Computed values

Hf6PtSn [Pm-3], Ir substituting for Pt, 1 in 4; r²SCAN+SOC; near-Fermi-level density of states (DOS, window half-width ≈ 0.4 eV): 0.923 states/eV per atom
In₆AsSb₅ [P4mm, tetragonal], V_In× defect (next to 2 In and 4 Sb), simulation box of 24 atoms; HISS; near-Fermi-level density of states (DOS, window half-width ≈ 0.4 eV): 0.310 states/eV per atom